DFT results

r2SCAN+SOC predicts that C3 Nb1 Si1 W1 [P3m1, No. 156] (ε<sub>biax</sub> = -0.8% in the (10-10) plane) has a volume per atom of 12.3 Å3/atom. optB88-vdW gives Mo1 N1 Zr1 [P4/nmm, No. 129] a volume per atom of 13.7 Å3/atom. r2SCAN predicts that Rh1 Ta5 [Cmmm, No. 65] has a volume per atom of 17.2 Å3/atom. r2SCAN+D3(BJ)-ATM gives NbTi3Ge2 [I4mm] a volume per atom of 16.1 Å3/atom.